Simulation summary

* interstitial O atom in the vicinity of the a-HfO₂/a-InGaZn₄O₇ interface, z = 1.0 Å into a-InGaZn₄O₇ (z = 0 at interface 2), nearest bonded atoms 2 O at q = +2, 2 Hf and 1 Zn at q = -2: TASK (remark: one site in one model; the defect moves or rebonds away from this site; not converged with the cell's size; its depth differs with its charge; the same calculation in HSE06 missed its lab check) effective correlation energy U (negative for negative-U behavior), charge state 0 1.76 eV
* Ga vacancy near the Al₂SiO₅/GaN(0001) interface, 6.1 Å into GaN from interface 1, Ga-polarity (0001) face of GaN touching Al₂SiO₅, 4 bonds to N: DFT-HSE06 (remark: one site in one model; the defect moves or rebonds away from this site; a broken-symmetry spin state; this method missed its lab check) effective correlation energy U (negative for negative-U behavior), charge state +1 -0.91 eV
* a Si vacancy near the interface of HfO2/SiO2 on Si(110), 4.4 Å into the Si from interface 4, the lower (110) face of Si against SiO2, at a site bonded to 4 Si: DFT-HSE06 (remark: one site in one model; a nearby site is lower; a lower state of another sort isn't counted; a broken-symmetry spin state; this method missed its lab check) effective correlation energy U (negative for negative-U behavior), charge state +1 0.47 eV, effective correlation energy U (negative for negative-U behavior), charge state 0 0.62 eV, effective correlation energy U (negative for negative-U behavior), charge state -1 0.35 eV
* interstitial O atom in the vicinity of the a-ZrO₂/a-Al₂O₃ interface, 2.7 Å into amorphous Al₂O₃ from interface 1, bonded to 1 Al + 1 O at charge +2 and to 2 Al + 1 Zr at charge -2: DFT-HSE06 (remark: one site in one model; not converged with the cell's size; its depth differs with its charge; this method missed its lab check) effective correlation energy U (negative for negative-U behavior), charge state 0 0.47 eV, effective correlation energy U (negative for negative-U behavior), charge state -1 0.07 eV
* Zn_Hf near the a-HfO₂/a-In₃GaZn₂O₈ interface, 5.4 Å from interface 1 in a-HfO₂, coordinated by 6 O: DFT-HSE06 (remark: one site in one model; involves a charge at which the stack's own anions bond to each other; this method missed its lab check) effective correlation energy U (negative for negative-U behavior), charge state -1 -0.82 eV
* an O vacancy near the interface of orthorhombic HfO2(100) on amorphous SiO2, 5.8 Å into the orthorhombic HfO2 from interface 1, at a site bonded to 3 Hf: TASK (remark: one site in one model; the same calculation in HSE06 missed its lab check) effective correlation energy U (negative for negative-U behavior), charge state +1 0.50 eV, effective correlation energy U (negative for negative-U behavior), charge state 0 1.17 eV, effective correlation energy U (negative for negative-U behavior), charge state -1 -0.03 eV
* N vacancy near the interface of Si₃N₄ on the polar faces of GaN, amorphous Si₃N₄ on GaN(0001̄) (N face), interface no. 2, 2.2 Å from the interface into the Si₃N₄, site with 3 Si nearest neighbours: HISS (remark: one site in one model; not converged with the cell's size; the same calculation in HSE06 missed its lab check) effective correlation energy U (negative for negative-U behavior), charge state 0 0.65 eV
* N substituting for O near the interface of Al₂O₃ on GaN(0001), amorphous Al₂O₃ on GaN(0001̄) (N face), interface no. 2, 1.8 Å from the interface into the Al₂O₃, site with 3 Al nearest neighbours: DFT-HSE06 (remark: one site in one model; the defect moves or rebonds away from this site; this method missed its lab check) effective correlation energy U (negative for negative-U behavior), charge state 0 0.59 eV
* extra oxygen atom in an interstitial position near the boundary between HfO₂ (amorphous) and MoS₂ (monolayer), 0.1 Å into the monolayer MoS2 from interface 2, bonded to 3 Hf at charge +2, bonded to 3 Hf at charge -2: HISS (remark: one site in one model; includes a wider rearrangement of the stack; the defect moves or rebonds away from this site; the same calculation in HSE06 missed its lab check) effective correlation energy U (negative for negative-U behavior), charge state +1 -1.18 eV
* H_i near the o-Hf₀.₅Zr₀.₅O₂(100)/a-SiO₂ interface, 6.4 Å inside a-SiO₂ from interface 1, coordinated by 1 O (q = +1) or 1 Si (q = -1): DFT-HSE06 (remark: one site in one model; the H stays a proton, with its electrons on the stack's own atoms; its depth differs with its charge; this method missed its lab check) effective correlation energy U (negative for negative-U behavior), charge state 0 -0.96 eV
* near-interface Si vacancy in Si₂N₂O/Si(001), d = 0.9 Å into Si from interface 1, site coordinated by 2 N and 2 Si atoms: TASK (remark: one site in one model; a nearby site is lower; a lower state of another sort isn't counted; includes a wider rearrangement of the stack; the carrier is trapped on other atoms nearby; its rebonding leaves an atom further out short of a bond; not converged with the cell's size; the same calculation in HSE06 missed its lab check) effective correlation energy U (negative for negative-U behavior), charge state -2 -0.12 eV
* interstitial C atom in the vicinity of the a-Al₂O₃/a-InGaZn₄O₇ interface, 0.1 Å into the amorphous Al2O3 from interface 2, bonded to 2 O + 1 Zn at charge +3, bonded to 1 Ga + 1 O + 1 Zn at charge 0: DFT-HSE06 (remark: one site in one model; includes a wider rearrangement of the stack; the defect moves or rebonds away from this site; this method missed its lab check) effective correlation energy U (negative for negative-U behavior), charge state +2 4.23 eV, effective correlation energy U (negative for negative-U behavior), charge state +1 -1.96 eV
* interstitial H near the SiO₂/Si(111) interface, site in a-SiO₂ at 0.1 Å from interface no. 1, coordinated by 2 Si in the +1 state and by 1 Si in the -1 state: DFT-HSE06 (remark: one site in one model; this method missed its lab check) effective correlation energy U (negative for negative-U behavior), charge state 0 0.00 eV
* near-interface V_Ga for SiO₂ on polar-face Al₀.₂₅Ga₀.₇₅N, Al₀.₂₅Ga₀.₇₅N side of interface 1 (metal face (0001), against SiO₂), 5.8 Å deep, coordinated by 4 N: HISS (remark: one site in one model; the defect moves or rebonds away from this site; not converged with the cell's size; an unsure charge correction; a broken-symmetry spin state; the same calculation in HSE06 missed its lab check) effective correlation energy U (negative for negative-U behavior), charge state +2 0.24 eV
* interstitial O near the interface of amorphous HfO2 on amorphous InGa3Zn2O8, 0.0 Å into the amorphous HfO2 from interface 2, bonded to 2 O at charge +2, bonded to 2 Hf + 1 In + 1 Zn at charge -2: DFT-HSE06 (remark: one site in one model; the defect moves or rebonds away from this site; its depth differs with its charge; this method missed its lab check) effective correlation energy U (negative for negative-U behavior), charge state +1 0.64 eV
* Si monovacancy in the vicinity of the Si₀.₅Ge₀.₅(001)/SiO₂ interface with Si₀.₅Ge₀.₅ biaxially strained to the Si lattice parameter, Si₀.₅Ge₀.₅ side of interface 1, d = 2.2 Å, NN = 2 Ge + 2 Si: HISS (remark: one site in one model; not converged with the cell's size; the same calculation in HSE06 missed its lab check) effective correlation energy U (negative for negative-U behavior), charge state -1 0.49 eV
* interstitial N near the interface of SiO2 on Si3N4, 1.7 Å into the amorphous SiO2 from interface 1, bonded to 3 Si at charge +1, bonded to 2 Si at charge -3: TASK (remark: one site in one model; includes a wider rearrangement of the stack; the defect moves or rebonds away from this site; not converged with the cell's size; its depth differs with its charge; the same calculation in HSE06 missed its lab check) effective correlation energy U (negative for negative-U behavior), charge state 0 1.28 eV, effective correlation energy U (negative for negative-U behavior), charge state -1 0.19 eV, effective correlation energy U (negative for negative-U behavior), charge state -2 0.45 eV
* Ga vacancy near the HfO₂/GaAs(110) interface, in GaAs, 5.0 Å off interface 2, lower face (110) of GaAs against HfO₂, bonded to 4 As: DFT-HSE06 (remark: one site in one model; a broken-symmetry spin state; this method missed its lab check) effective correlation energy U (negative for negative-U behavior), charge state -2 0.34 eV
* O vacancy near the interface of a-Al₂O₃ on In₂O₃(001) in the bixbyite (Ia-3) structure, 3.0 Å from interface 1 in a-Al₂O₃, coordinated by 3 Al: DFT-r2SCAN (remark: one site in one model; not converged with the cell's size; a lower structure may be missing; the same calculation in HSE06 missed its lab check) effective correlation energy U (negative for negative-U behavior), charge state +1 -2.24 eV
* O_i in a-Ga-Zn-O (Ga:Zn = 2:1), at a site where it rests at charge 0 as a peroxide ion, with O bonded to Ga at 1.89 Å, Ga at 2.00 Å, Zn at 2.45 Å, and O bonded to Zn at 1.97 Å, Ga at 2.07 Å: HISS (remark: a learned potential made the glass; not checked against measurements, and a related check on crystals missed; a single hole may be bound too weakly; one site in one model) defect correlation energy U_eff -1.11 eV
* C on Si's site near the interface of nitrided SiO2 on the polar faces of 4H-SiC, 1.9 Å inside amorphous SiO₂ from interface 2 between nitrided SiO₂ and the (0001̄) C face of 4H-SiC, 4-fold O-coordinated site: DFT-r2SCAN (remark: one site in one model; the same calculation in HSE06 missed its lab check) effective correlation energy U (negative for negative-U behavior), charge state +1 0.31 eV
* O at an interstitial site in amorphous In-Ga-Zn oxide (In:Ga:Zn = 3:1:1 at. ratio), at a site where it relaxes in charge state 0 to a peroxide ion, with O–In bonds of 2.26, 2.29 and 2.31 Å on one O and 2.27 and 2.28 Å on the other: DD-PBE0 (remark: a learned potential made the glass; not checked against measurements, and a related check on crystals missed; a single hole may be bound too weakly; one site in one model; includes a lasting rearrangement of the glass) defect correlation energy U_eff -0.49 eV
* interstitial O atom in the vicinity of the a-HfO₂/a-InGaZnO₄ interface, interface 1, depth 3.8 Å (a-HfO₂), coordinated by 3 Hf at charge +2 and by 1 Ga, 2 Hf, 1 In at charge -2: DFT-HSE06 (remark: one site in one model; the defect moves or rebonds away from this site; this method missed its lab check) effective correlation energy U (negative for negative-U behavior), charge state 0 1.84 eV
* interstitial O atom in the vicinity of the a-Al₂O₃/a-InGaZnO₄ interface, 4.1 Å into the amorphous InGaZnO4 from interface 2, bonded to 1 Ga + 1 O + 1 Zn at charge 0, bonded to 1 Al + 2 In + 1 Zn at charge -2: TASK (remark: one site in one model; includes a wider rearrangement of the stack; not converged with the cell's size; its depth differs with its charge; the same calculation in HSE06 missed its lab check) effective correlation energy U (negative for negative-U behavior), charge state -1 -0.06 eV